| Formula | measured | Functional | Remark | Result |
|---|---|---|---|---|
| PrCd (110) deposited on Gd$_2$O$_3$ (110) | - | r²SCAN+rVV10 with HSE06 band edges | this method failed a lab check: a barrier's change between two metals on one substrate; 4f levels left out | n-type SBH 0.95 eV; p-type SBH 4.45 eV |
| ScPd$_3$ (110) deposited on MgAl$_2$O$_4$ (110) | - | r²SCAN+rVV10 with HSE06 band edges | this method failed a lab check: a barrier's change between two metals on one substrate | n-type SBH 3.06 eV; p-type SBH 4.21 eV |
| Ti$_3$AlC (100) deposited on Ag$_2$GeS$_3$ (110) | - | r²SCAN+rVV10 with HSE06 band edges | this method failed a lab check: a barrier's change between two metals on one substrate | n-type SBH 0.26 eV; p-type SBH 1.36 eV |
| ZrRu (100) deposited on Cs$_2$SnCl$_6$ (100) | - | r²SCAN+rVV10 with HSE06 band edges | this method failed a lab check: a barrier's change between two metals on one substrate | n-type SBH 0.92 eV; p-type SBH 3.00 eV |
| NbPd$_3$ (101) deposited on BP (110) | - | r²SCAN+rVV10 with HSE06 band edges | this method failed a lab check: a barrier's change between two metals on one substrate | n-type SBH 1.30 eV; p-type SBH 0.65 eV |
| film of Hf$_{0.8}$Mg$_{0.2}$O$_{1.1}$N$_{0.47}$ on 4H-SiC | - | r²SCAN with hybrid band edges | a learned potential made the glass; this method failed a lab check: barrier for electrons | electron barrier height 0.285 eV |
| PtTe$_2$–GaP (110) interface | - | r²SCAN with HSE06 band edges | this method failed its lab check | n-type SBH 1.28 eV; p-type SBH 0.95 eV |
| P-3m1 NiTe2(0001) on P-3m1 MgBr2(0001) | - | r²SCAN+rVV10 with HSE06 band edges | this method failed a lab check: a barrier's change between two metals on one substrate | n-type SBH 2.08 eV; p-type SBH 3.38 eV |
| film of Si$_{0.8}$Ga$_{0.2}$O$_{1.9}$ on InAs | - | r²SCAN with hybrid band edges | a learned potential made the glass; this method failed its lab check | electron barrier height 4.31 eV; hole barrier height 3.673 eV |
| Pt (001)/β-gallia-type Ga$_2$O$_3$ (010) interface | Pt on Ga2O3 (β): Schottky barrier for electrons 1.58 eV (single crystal, (010) face, 300 K, internal photoemission) | r²SCAN+rVV10 with HSE06 band edges | - | n-type SBH 1.65 eV |
| P42/mnm TaO2(101) on F-43m ScPtSb(110) | - | r²SCAN+rVV10 with HSE06 band edges | this method failed a lab check: a barrier's change between two metals on one substrate | n-type SBH 1.01 eV; p-type SBH -0.23 eV |
| PtSe$_2$ (0001) deposited on MgB$_9$N (0001) | - | r²SCAN+rVV10 with HSE06 band edges | this method failed a lab check: a barrier's change between two metals on one substrate | n-type SBH 1.27 eV; p-type SBH 1.08 eV |
| Nb6C5 on GaN(0001) | - | r²SCAN with HSE06 band edges | this method failed its lab check | n-type SBH 1.24 eV; p-type SBH 1.91 eV |
| YZn–AlN (10$\bar{1}$0) interface | - | r²SCAN with HSE06 band edges | this method failed its lab check | n-type SBH 2.42 eV; p-type SBH 3.18 eV |
| ScIr2 on AlN(10-10) | - | r²SCAN with HSE06 band edges | this method failed its lab check | n-type SBH 2.90 eV; p-type SBH 2.71 eV |
| MoP (10$\bar{1}$0) deposited on SnO$_2$ (100) | - | r²SCAN+rVV10 with HSE06 band edges | this method failed a lab check: a barrier's change between two metals on one substrate | n-type SBH -0.04 eV; p-type SBH 2.89 eV |